Ag(111) on KMgF3(110) (cubic perovskite structure) by r²SCAN+rVV10 → interface distance d_int 2.39 Å
Al(111)/KBr(110) (rock salt structure) interface by r²SCAN+rVV10 → interface distance d_int 3.17 Å
Ir(111)/CaO(001) (rock salt structure) interface by r²SCAN+rVV10 → interface distance d_int 2.45 Å
Ag(111) on Ga2O3(100) (β-gallia structure) by r²SCAN+rVV10 → interface distance d_int 2.61 Å
Sn(100)/NaCl(110) (rock salt structure) interface by r²SCAN+rVV10 → interface distance d_int 3.23 Å
Ru(0001) on CaCO3(10−14) (calcite structure) by r²SCAN+rVV10 → interface distance d_int 2.23 Å
Ir(111)/AlF₃(011̄2) (rhombohedral trifluoride structure) interface by r²SCAN+rVV10 → interface distance d_int 2.29 Å
Pt(111)/La₂SiO₅(100) (X1 oxyorthosilicate structure) interface by r²SCAN+rVV10 → interface distance d_int 2.27 Å
Mo(110)/Nb₂O₅(100) (B-type pentoxide structure) interface by r²SCAN+rVV10 → interface distance d_int 1.39 Å
Pb(111) on HfSiO4(100) (zircon structure) by r²SCAN+rVV10 → interface distance d_int 2.41 Å
Rh(111)/CaF₂(110) (fluorite structure) interface by r²SCAN+rVV10 → interface distance d_int 2.48 Å
NiAl(110)/BaO-terminated BaZrO₃(001) (cubic perovskite structure) interface by r²SCAN+rVV10 → interface distance d_int 2.72 Å
Ir(001)/HfO₂(001) (tetragonal zirconia structure) interface by r²SCAN+rVV10 → interface distance d_int 1.67 Å
Sb(0001) on SiO2(110) (rutile structure) by r²SCAN+rVV10 → interface distance d_int 2.71 Å
TiN(001) on LaScO3(001) (orthorhombic perovskite structure) by r²SCAN+rVV10 → interface distance d_int 2.07 Å
Cu(111)/CaZrO₃(001) (orthorhombic perovskite structure) interface by r²SCAN+rVV10 → interface distance d_int 1.83 Å
Ru(0001)/ThO₂(110) (fluorite structure) interface by r²SCAN+rVV10 → interface distance d_int 2.50 Å
CuPd(110)/Si-terminated La₂SiO₅(010) (X1 oxyorthosilicate structure) interface by r²SCAN+rVV10 → interface distance d_int 1.78 Å
Ni(111)/BeAl₂O₄(101) (olivine structure) interface by r²SCAN+rVV10 → interface distance d_int 1.44 Å
Cd(0001)/SiO₂(110) (rutile structure) interface by r²SCAN+rVV10 → interface distance d_int 2.60 Å
Cu(111)/MgF₂(110) (rutile structure) interface by r²SCAN+rVV10 → interface distance d_int 2.14 Å
Pd(111)/TiO₂(101) (rutile structure) interface by r²SCAN+rVV10 → interface distance d_int 1.91 Å
Rh(111)/ZrO₂(210) (polar orthorhombic hafnia structure) interface by r²SCAN+rVV10 → interface distance d_int 1.83 Å
CuZn(110) on Al2O3(100) (β-gallia structure) by r²SCAN+rVV10 → interface distance d_int 2.89 Å